First-principles data

| Crystal | Symmetry | Functional | Largest local spin magnetic moment μ_spin [μB] |
|---|---|---|---|
| Mn₂Hf₃S₈ | C2/m, monoclinic | hybrid DFT (HSE06) | 4.498 |